Simulation summary

vapor-phase conversion of IrH(CO)4 to Ir(N(CH3)2)(CO)4 by ligand exchange with SiH3N(CH3)2 (byproduct SiH4) by ωB97X-D3(BJ) => Ir-N bond length in the first product (bond formed by the reaction) 2.10 angstrom, Mayer bond index for the Ir-N bond formed in the first product 0.69, first product's Hirshfeld charge on iridium 0.09 e, Si–H internuclear separation for the new bond in the second-listed product 1.48 angstrom, Mayer's bond order for the new silicon-hydrogen bond in the second-listed product 0.96, Hirshfeld charge of the silicon atom in the second product 0.29 e